α-Al2O3 (space group R-3c, #167), substitutional rhodium impurity at the aluminum site (RhAl), charge -2, spin 1, about C3 symmetry, nucleus: Al with 6 O at 1.78 to 2.00 Å, 3.59 Å from the atom with the most spin, mean of 3 alike by HSE (remark: the isotropic part lacks core polarization) -> a_iso(²⁷Al) 1.31 MHz, ²⁷Al anisotropic hyperfine constant b (A∥ = a + 2b) 0.40 MHz
AlN, complex formed by a substitutional yttrium impurity at the aluminum site and a substitutional silicon impurity at the aluminum site (YAl–SiAl), charge 0, spin 1/2, about C1 symmetry, nucleus: Al with 4 N at 1.88 to 1.90 Å, 3.12 Å from the atom with the most spin by PBEsol on HSE06 geometries (remark: the isotropic part lacks core polarization) -> a_iso(²⁷Al) 64.3 MHz, ²⁷Al anisotropic hyperfine constant b (A∥ = a + 2b) 2.19 MHz